C32H36Al2Cl2CrN2S2 in P-1 by r2SCAN+rVV10 → Cr local moment 3.16 Bohr magnetons
InZn2Sr5 in I4/mcm, #140 by DFT-r2SCAN → In local moment -0.10 Bohr magnetons
Ni9Mg2Gd in R-3m, #166 by DFT-r2SCAN → Gd local moment 7.06 Bohr magnetons
NpBiLi2Se4 in P2/m, #10 by DFT-r2SCAN → Np local moment 3.73 Bohr magnetons
K2La2PaS6 in C2/m by r2SCAN+rVV10 → Pa local moment 0.89 Bohr magnetons
Cr2Zn2O7 in C2/c, #15 by r2SCAN+U → Cr local moment 0.84 Bohr magnetons
Pd2Ti4N in Fd-3m, #227 by DFT-r2SCAN → Pd local moment 0.05 Bohr magnetons, N local moment -0.04 Bohr magnetons
GaMnCu2Se4 in I-42m, #121 by DFT-r2SCAN → Cu local moment -0.16 Bohr magnetons, Mn local moment 4.13 Bohr magnetons, Se local moment -0.05 Bohr magnetons
RhFe4Zr5 in P4/mmm, #123 by DFT-r2SCAN → Rh local moment -0.06 Bohr magnetons
RuMn2Se4 in C2/m, #12 by DFT-r2SCAN → Mn local moment 4.02 Bohr magnetons, Ru local moment -0.15 Bohr magnetons
NpTl2RbCl6 in R3, #146 by r2SCAN+rVV10 → Np local moment 3.68 Bohr magnetons
AgCo6Sc12 in Im-3, #204 by DFT-r2SCAN → Sc local moment 0.17 Bohr magnetons, Co local moment -0.72 Bohr magnetons, Ag local moment 0.14 Bohr magnetons
Co6Mn5Si in Immm, #71 by DFT-r2SCAN → Si local moment -0.10 Bohr magnetons
CuPt4Mn3 in Pmmm, #47 by DFT-r2SCAN → Cu local moment 0.06 Bohr magnetons
NiMgSc4 in F-43m, #216 by DFT-r2SCAN → Mg local moment 0.05 Bohr magnetons
AlMnSi in P4/nmm, #129 by DFT-r2SCAN → Mn local moment 2.20 Bohr magnetons, Al local moment -0.03 Bohr magnetons, Si local moment -0.08 Bohr magnetons
In2NiBiO6 in R3, #146 by r2SCAN+U → Bi local moment -0.09 Bohr magnetons, Ni local moment 1.67 Bohr magnetons
CoSb2S2O4F12 in P-1, #2 by r2SCAN+U+rVV10 → Co local moment 2.65 Bohr magnetons
Ru2WV3 in P4/mmm, #123 by DFT-r2SCAN → W local moment -0.06 Bohr magnetons, Ru local moment -0.10 Bohr magnetons
MnCa2GeO6 in P21/c, #14 by r2SCAN+U → Mn local moment 2.61 Bohr magnetons
PtPd2RhFe2 in Pmc21, #26 by DFT-r2SCAN → Rh local moment 0.96 Bohr magnetons, Pt local moment 0.46 Bohr magnetons
Pt6Pd5V in Immm, #71 by DFT-r2SCAN → V local moment 0.62 Bohr magnetons
AmB2O4Cl in P-1 by DFT-r2SCAN → Am local moment 5.49 Bohr magnetons
Pu2RbF7 in Cmmm, #65 by DFT-r2SCAN → Pu local moment 4.38 Bohr magnetons